formula; space group; system; functional; remark; result
amorphous ZrSiO4 network; -; one triplet O2 molecule, energetically preferred site in one glass model, centered 2.43 Å from the nearest atom of the unperturbed network, closest approach O–O at 2.44 Å, guest at rest; r2SCAN+rVV10; "a learned potential made the glass; the search can miss sites where the gas takes an electron or reacts"; "Bader charge of the molecule -0.07 e; share of the free molecule's spin that stays on it 0.96; bond length in the molecule 1.225 Å; largest displacement of an atom of the glass 0.15 Å; strain energy of the glass 0.14 eV"
(Be, Ge)-codoped w-GaN with Be on 16.7% and Ge on 16.7% of cation sites; -; no applied stress, one SQS realization with cell contents Ga32Be8Ge8N48; DFT-PBEsol; not checked against measurements; "lattice constant a 3.117 Å; lattice constant c 5.079 Å"
monoclinic ZrO2; P21/c; Hf on Zr's site next to Si on Zr's site, charge -1, spin 1/2, about C1 symmetry, nucleus: O with 3 Zr at 2.08 to 2.18 Å, 2.69 Å from the atom with the most spin; DFT-HSE06; -; net p spin on the atom (in its PAW sphere) 0.015 electrons
reaction SiH2I2* → SiH2I* + I* on Si-terminated PtSi(011) (axes b < a < c) precovered with 3.8 CH3 per nm²; -; surface cell area 1.58 nm²; optB88-vdW//rev-vdW-DF2; the same calculation in rev-vdW-DF2 missed its lab check on clean surfaces' barriers; "activation barrier from the adsorbed reactant 0.19 eV; reverse activation barrier from the separately adsorbed products 1.71 eV; energy of the transition state relative to the gas-phase reactant -0.52 eV"
Mn_Sc at the Σ3 (112)[1-10] STGB in L1₂ Al3Sc; -; solute coverage 1.22 atoms/nm²; r2SCAN + Landauer transport; "this method missed its lab check on pure metals' clean boundaries; what a magnetic solute adds depends strongly on the functional; may not be converged"; "specific resistance of one spin channel alone (spin up) 4.06 fΩ m²; specific resistance of one spin channel alone (spin down) 3.62 fΩ m²"
•N≡Ga3 center near the interface of Al2O3 on GaN(0001); -; 1.0 Å into the GaN from interface 2, the N face, (000-1), of GaN against Al2O3, total charge 0, reaction: N-H + H′2 → N-H′ + HH′; DFT-r2SCAN; "one path at one site in one model; not checked against measurements"; "energy of the initial state relative to the neutral passivated site alone and H2 in the gas 0.76 eV; energy of the transition state relative to the neutral passivated site alone and H2 in the gas 3.88 eV; energy of the final state relative to the neutral passivated site alone and H2 in the gas 0.76 eV"
amorphous oxide of Ga and Zn in the atomic ratio 5:1; -; O atom (bonded to 2 Ga and 1 Zn at 1.81 to 2.07 Å), melt-quench model no. 7, without defects; LAK on r2SCAN geometries; "such values missed their lab check; a learned potential made the glass; the sign means little, as η is near 1"; quadrupole coupling C_Q of ¹⁷O -5.07 MHz
hexagonal lanthanum(III) oxide; P-3m1; silicon–vacancy complex (Si_La–Va_O), charge +2, spin 1/2, on the O site with 6 La at a mean 2.73 Å, about Cs symmetry, nucleus: La with 7 O at 2.35 to 2.85 Å, 3.81 Å from the atom with the most spin, mean of 2 alike; DFT-HSE06; the isotropic part lacks core polarization; "isotropic ¹³⁹La hyperfine coupling a 14.7 MHz; axial ¹³⁹La hyperfine coupling b (A∥ = a + 2b) 0.22 MHz"
HfO2(001) (monoclinic, clean surface); -; "surface Hf atom (bonded to 6 O, and to O of the adsorbate; 1.1 Å below the adsorbate-free surface's top heavy atom) beside intact adsorbed N2O, adsorbed at a surface density of 0.95 × 10¹⁴ per cm²"; r2SCAN ΔSCF on r2SCAN+rVV10 geometries; "its lab check passed, but had no case like this; the surface is metastable, as it has a lower form; less sure for a transition metal in a compound"; "core-level Hf 4f7/2 binding-energy shift (relative to the substrate's own line) 0.18 eV; initial-state part of the Hf 4f7/2 shift (relative to the substrate's own line) 0.05 eV; final-state (screening) part of the Hf 4f7/2 shift (relative to the substrate's own line) 0.13 eV"
molybdenum; Im-3m; interstitial H paired with Cl substituting for Mo, 108-site cell, d_pair = 3.29 Å, 1 host neighbor in common, CN(H–Mo) = 4; DFT-r2SCAN; -; shortest H-Mo distance 1.83 Å
zirconium mononitride; Fm-3m; diffusion of interstitial oxygen, p(O2) = 1 bar, dilute-solution approximation, compound formation neglected; PBEsol + harmonic transition-state theory on rescaled r2SCAN geometries and vibrations; not checked against measurements; "log10 of the permeability in atoms/(m s) (400 °C) 2.5; log10 of the permeability in atoms/(m s) (800 °C) 8.4"
GaAs; F-43m; Ge on As's site at the Ga core of the 90° Shockley partial, Burgers vector 1/6⟨112⟩, line along ⟨110⟩, glide plane (111), core structure: glide set, with the double-period reconstruction, one defect per 16.0 Å of line; HSE06 on r2SCAN geometries; not checked against measurements; "most stable charge state (at the core, Fermi level at mid-gap) 1 e; most stable charge state (in the bulk, Fermi level at mid-gap) -1 e"